Calculated properties

Compound, Symmetry, Theory, Volume [Å³ per atom]
Zr3CaO, #63, r2SCAN, 21